Calculated properties

tetragonal Ca2LaAu3 (P4/mmm) by r2SCAN => DOS at EF 0.64 per eV per atom
rhombohedral Ba2Rh3Ge (R-3m) by r2SCAN => DOS at EF 0.45 per eV per atom
tetragonal Ca2AgZn4Si3 (P-4m2) by r2SCAN => DOS at EF 0.23 per eV per atom
hexagonal BaRu2Ga9 (P6/mmm) by r2SCAN => DOS at EF 0.34 per eV per atom